compound & functional & remark & ΔG of adsorption at 200 °C and a pressure of 10 Pa, harmonic adsorbate model [eV] & ΔG of adsorption at 300 °C and a pressure of 10 Pa, harmonic adsorbate model [eV] & ΔG of adsorption at 400 °C and a pressure of 10 Pa, harmonic adsorbate model [eV] \\
\hline
N$_2$H$_4$* on the Mo/N-terminated β-Mo$_2$N(001) surface & optB88-vdW//rev-vdW-DF2 & the same calculation in rev-vdW-DF2 missed its lab check on binding energies & -0.48 & -0.21 & 0.05 \\
CH2CNH adsorbed on Ni-terminated δ-Ni2Si(100) (axes b < a < c) & RPBE//rev-vdW-DF2 & the same calculation in rev-vdW-DF2 missed its lab check on binding energies & 0.16 & 0.43 & 0.71 \\
SiH3CH3 adsorbed on Si-terminated tetragonal MoSi2(112) & rev-vdW-DF2 & this method missed its lab check on binding energies & 0.72 & 0.93 & 1.13 \\
CH$_2$CHCHCH$_2$ adsorbate on the aluminum-terminated (001) face of θ-CuAl$_2$ & RPBE//rev-vdW-DF2 & the same calculation in rev-vdW-DF2 missed its lab check on binding energies & 0.50 & 0.80 & 1.09 \\